crystal; space group; case; method; lowest Γ-point phonon frequency excluding acoustic modes (imaginary reported as negative) [1/cm]
Ba₂ZrTiO₆; P4/mmm; +1% biaxial (100) strain at constant perpendicular cell length; rigid-ion Morse (force field); 100.4